r2SCAN predicts that Ba2Ag(BO3)2 (C2/m) (temp. 600 K) has a median speed of heat-carrying phonons along the highest-κ direction of 1.9 km s⁻¹ and a τ_median of heat carriers along the axis of largest κ of 2.1 ps.
HSE06 + SOC predicts that p-type carriers in YHfSbO6 (P-31c) (remark: The holes are so heavy that they may hop rather than move in bands, which the calculation assumes) has a thermopower S with 1e+18 carriers/cm³ at 300 K of 813 μV K⁻¹, a thermopower S with 1e+19 carriers/cm³ at 300 K of 615 μV K⁻¹, a thermopower S with 1e+20 carriers/cm³ at 300 K of 417 μV K⁻¹ and a thermopower S with 1e+21 carriers/cm³ at 300 K of 222 μV K⁻¹.
r2SCAN predicts that Zr(C2O4)(OH)2 (C2/c) has an average on-site harmonic force constant for zirconium of 395 N/m, an average on-site harmonic force constant for hydrogen of 261 N/m, an average on-site harmonic force constant for carbon of 903 N/m and an average on-site harmonic force constant for oxygen of 434 N/m.
r2SCAN gives Ca2ZrIr3 (P6_3/mmc) a resistivity at 300 K with current parallel to a of 130 micro-ohm cm and a resistivity parallel to c at 300 K of 65 micro-ohm cm.